First-principles data

Compound, Symmetry, Theory, CIE L*, CIE 1976 a* coordinate, Color parameter b*, CIELAB chroma
calcium aluminum germanide Ca3Al2Ge2, C2/m, DFT (r2SCAN), 72, 2, -2, 3